Calculated properties

| crystal | space group | system | method | remark | Seebeck coefficient at 900 K (doping 1e+18 per cm³) [μV/K] | Seebeck coefficient at 900 K (doping 1e+19 per cm³) [μV/K] | Seebeck coefficient at 900 K (doping 1e+20 per cm³) [μV/K] | Seebeck coefficient at 900 K (doping 1e+21 per cm³) [μV/K] |
|---|---|---|---|---|---|---|---|---|
| AgHfVO5 | C2/c | holes | HSE06 + SOC | The holes are so heavy that they may hop rather than move in bands, which the calculation assumes | 818 | 620 | 421 | 220 |
| Ag5Cl2PS4 | Amm2 | hole carriers | r²SCAN + SOC | - | 783 | 585 | 388 | 197 |